First-principles data

formula, case, method, density of states within about 0.4 eV of the Fermi level [states/eV per atom]
C15 ZrNi2, "substitutional Sc impurity at the Zr site, 25% Sc", AM05, 0.911